Formula	System	Method	Remark	Ligand uptake energy (negative = exothermic) [eV]
(-111) HfF4	reaction Hf(CH3)2* + F* + Al(CH3)3(g) → Hf(CH3)3* + AlF(CH3)2(g) at a top Hf atom (originally bonded to 6 F), 1.78 nm² cell	RPBE//r²SCAN+rVV10	not checked against measurements	0.94